[HSE06 multiphonon capture (equal parabolas, linear coupling) plus radiative capture] carbon in Ga30In6N36: log₁₀ of the hole capture constant c_p = -8.54 cm³/s
[HSE06 multiphonon capture (equal parabolas, linear coupling) plus radiative capture] Zn–P in Ga30In6N36: log₁₀ of the hole capture constant c_p = -9.98 cm³/s
[VASP (HSE06 on PBE+U geometries)] cadmium in Al4Ga32N36: log₁₀ of the hole capture constant c_p = -8.38 cm³/s, radiative electron capture rate constant = 0.463 10⁻¹³ cm³/s
[HSE06 multiphonon capture (equal parabolas, linear coupling) plus radiative capture] calcium in Al4Ga26In6N36: log₁₀ of the hole capture constant c_p = -5.49 cm³/s
[HSE06 multiphonon capture (equal parabolas, linear coupling) plus radiative capture] mercury in GaN: log₁₀ of the hole capture constant c_p = -10.6 cm³/s